DFT results

[HSE06 (relaxed in HSE06)] N on O's site in amorphous InGaZnO4 of low density (5.53 g/cm³), mean over sites (remark: a learned potential made the glass; not checked against measurements, and a related check on crystals missed): effective electron correlation energy (U) = -0.06 eV